Task: estimate the SevenNet-l3i5 (machine-learned potential) result for Cs2TeI4 (I4/mmm, No. 139) (remark: without LO-TO splitting).
Answer: highest phonon wavenumber at q = 0 (without LO–TO splitting) 114 1/cm

Task: estimate the r2SCAN result for the manganese cobalt boride Mn2Co21B6 (Fm-3m, No. 225).
Answer: electronic DOS in a window of about ±0.4 eV centered on the Fermi energy 0.928 states/eV per atom, spin polarization near EF -53.66 % and highest spin magnetic moment among all atomic sites 3.547 μ_B

Q: What does MACE-MPA-0+D3(BJ) (machine-learned potential) give for Ir4Sb4TeS3 (R3, No. 146)?
A: The vt (polycrystal) is 2.766 km/s and the ΘD (elastic) is 341.9 K.

Task: estimate the PBEsol result for a (0 0 1)-oriented surface of La-Rh-In compound La4RhIn (C2/c, No. 15) (5.6 Å film).
Answer: theoretical bandgap energy 0.0 eV

Q: What does rev-vdW-DF2 give for a neutral iodine interstitial in Au2BrI (Cmme, No. 67) (32-atom cell, from the pure elements) (remark: doubtful: it includes the strain energy of another functional's geometry)?
A: The defect formation energy is 1.2 eV.

Q: What does r2SCAN give for PtI2Br (C2/c, No. 15)?
A: The avg. distance from I to its 2 NNs is 2.812 Å and the avg. distance from Br to its 2 NNs is 2.480 Å.

Task: estimate the LDA result for gallium substituting for silicon (site 6 of 7) in SiGe (P1, No. 1) (1 in 14) (remark: doubtful: it includes the strain energy of another functional's geometry).
Answer: substitutional energy 0.3 eV

Task: estimate the HSE06 result for a (1 1 0)-oriented surface of Mo-Ag compound Mo5Ag (C2/m, No. 12) (7.7 Å film).
Answer: theoretical bandgap energy 0.0 eV

Q: What does r2SCAN+rVV10 give for silver phosphate (Ag3PO4) (P-1, No. 2)?
A: The theoretical max. energy gap near EF is 0.694 eV and the theoretical HOMO-LUMO energy gap ΔEHL is 0.694 eV.

Q: What does HSE06 give for zinc substituting for aluminum (10-fold site) in Sc-V-Al compound ScV4Al8 (I4/mmm, No. 139) (1 in 16)?
A: The electronic DOS in a window of about ±0.4 eV centered on the Fermi energy is 0.377 states/eV per atom.

Q: What does r2SCAN give for yttrium substituting for strontium (9-fold site) in n = 3 Ruddlesden–Popper Sr4Ti3O10 (12.5% Y)?
A: The lattice parameter along the a axis is 3.908 Å, the c is 27.92 Å and the volumetric strain based on volume per atom is -0.651 %.

Task: estimate the r2SCAN result for the lanthanum indium antimonide La10In3Sb3 (P-62m, No. 189).
Answer: lattice parameter along the a axis 9.547 Å and c 6.912 Å